{"compound": "YNiAl2", "space_group": "Cmcm", "method": "DFT-r2SCAN", "density [g/cm³]": 4.720, "mean distance to the nearest neighbour [Å]": 2.541, "lattice constant a [Å]": 4.024, "lattice constant b [Å]": 10.31, "lattice constant c [Å]": 6.834, "mean distance from Al to its 4 nearest neighbours [Å]": 2.512}
{"compound": "Al3In3PAs5", "space_group": "P1", "method": "DFT-HSE06", "density [g/cm³]": 4.602, "mean distance to the nearest neighbour [Å]": 2.471, "lattice constant a [Å]": 7.138, "lattice constant b [Å]": 7.138, "lattice constant c [Å]": 7.934, "mean distance from In to its 4 nearest neighbours [Å]": 2.612}
{"compound": "Ga12Te3Se3S4", "space_group": "P2/m", "method": "DFT-PBEsol", "density [g/cm³]": 5.823, "mean distance to the nearest neighbour [Å]": 2.664, "lattice constant a [Å]": 6.680, "lattice constant b [Å]": 3.852, "lattice constant c [Å]": 17.71, "β of the conventional cell [°]": 97.43}
{"compound": "Pu4BiSb3", "space_group": "Pm-3m", "method": "DFT-PBEsol", "density [g/cm³]": 10.84, "mean distance to the nearest neighbour [Å]": 3.097, "lattice constant a [Å]": 6.194, "mean distance from Bi to its 6 nearest neighbours [Å]": 3.097, "mean distance from Sb to its 6 nearest neighbours [Å]": 3.097}
{"compound": "GdYNb2O8", "space_group": "I-4m2", "method": "DFT-PBEsol", "density [g/cm³]": 5.316, "mean distance to the nearest neighbour [Å]": 1.916, "lattice constant a [Å]": 7.266, "lattice constant c [Å]": 6.627, "mean distance from Gd to its 8 nearest neighbours [Å]": 2.416, "mean distance from Y to its 8 nearest neighbours [Å]": 2.394}
{"compound": "Sr7CaRu4Ga4", "space_group": "R3m", "method": "DFT-r2SCAN", "density [g/cm³]": 4.270, "mean distance to the nearest neighbour [Å]": 2.845, "lattice constant a [Å]": 8.551, "lattice constant c [Å]": 24.63, "mean distance from Sr to its 6 nearest neighbours [Å]": 3.241, "mean distance from Ca to its 6 nearest neighbours [Å]": 3.107}
{"compound": "Sr2LiAgTe2F2", "space_group": "P-4m2", "method": "DFT-HSE06", "density [g/cm³]": 5.360, "mean distance to the nearest neighbour [Å]": 2.682, "mean distance from Li to its 8 nearest neighbours [Å]": 2.948, "mean distance from Ag to its 8 nearest neighbours [Å]": 2.948}
{"compound": "FeOs3In12", "space_group": "Amm2", "method": "DFT-r2SCAN", "density [g/cm³]": 9.319, "mean distance to the nearest neighbour [Å]": 2.651, "lattice constant a [Å]": 7.316, "lattice constant b [Å]": 9.860, "lattice constant c [Å]": 9.902, "mean distance from Os to its 9 nearest neighbours [Å]": 2.774}